Mg2Zn2Sn [Cmmm] | r²SCAN | reflectance (450 nm): 76 % | reflectance (550 nm): 78 % | reflectance (633 nm): 73 % | reflectance (650 nm): 73 %